Calculated properties

Compound  Space group  System  Theory  Remark  Result
Li2Ga2TeSe3  C2  interstitial H  r²SCAN, against HSE06's band edges  -  EC − ED 1.38 eV; distance of the deepest charge transition level from the closer band edge 1.38 eV; acceptor ionization energy ΔEA from the valence band edge 1.55 eV; defect formation energy of interstitial hydrogen in the +1 charge state for EF at the top of the valence band 0.48 eV
Bi3Te2S  P-3m1, No. 164  Zn_{i} defect  a hydrogen-like model (on r²SCAN+rVV10's band mass)  a hydrogen-like estimate  EC − ED 0.00 eV; distance of the deepest charge transition level from the closer band edge 0.00 eV
orthorhombic Y2TiO5  -  Mg_{i} defect  r²SCAN, against HSE06's band edges  -  EC − ED 0.65 eV; distance of the deepest charge transition level from the closer band edge 1.13 eV
Cd2Ta2O7  Fd-3m  interstitial Al  a hydrogen-like model (on r²SCAN's band mass)  a hydrogen-like estimate  EC − ED 0.00 eV; distance of the deepest charge transition level from the closer band edge 0.01 eV